| formula | symmetry | case | functional | remark | result |
|---|---|---|---|---|---|
| Ru<sub>7</sub>Co | No. 225 | +1.6% isotropic strain within the (001) plane | HSE12 | - | calculated energy band gap 0.00 eV |
| antiperovskite FeCo<sub>3</sub>N | - | uniaxial strain ∥ [110]: +1.2% | DFT-PBEsol | - | mass density 8.146 g/cm^3; mean nearest-neighbour (NN) spacing 1.994 Å; minimum first-shell distance around N 1.838 Å; longest N bond length in the first coordination shell 1.849 Å; mean strain normal to the load axis -0.364 % |
| AlNbF<sub>8</sub> | No. 38 | - | r2SCAN+D3(BJ) | doubtful | electron effective mass 8.75 m_e |
| Mo7Co | R-3m | - | DFT-r2SCAN | not the ground state | shear sound speed (polycrystalline) 3.319 km/s; elastic Debye temperature θ<sub>D</sub> 446.5 K |
| Mn4GaAl3 | Pmmm | spins alternating (010) planes | DFT-r2SCAN | - | mean density of states in a window of roughly ±0.4 eV centred on E<sub>F</sub> 0.535 states/eV per atom; maximum spin magnetic moment on a single atom 3.517 μB; energy relative to the FM-initialized state 0.66 meV per Mn atom |
| NbV<sub>4</sub>Rh | No. 216 | - | PET-OMat-S (machine-learned potential) | - | longitudinal wave speed c<sub>L</sub> in a polycrystal 5.865 km/s; shear sound speed (polycrystalline) 2.812 km/s; elastic Debye temperature θ<sub>D</sub> 386.7 K |
| NaCu2VS4 | P-42m | - | SevenNet-l3i5 (machine-learned potential) | - | mean atomic volume 24.6 A^3/atom |
| T′-type La<sub>3</sub>Ni<sub>2</sub>O<sub>6</sub> | - | -2.4% isotropic strain within the (001) plane | SevenNet-0 (machine-learned potential) | - | E<sub>strained</sub> − E<sub>unstrained</sub> 10.32 meV per atom; mean in-plane normal stress in the tension-positive convention -5.061 GPa |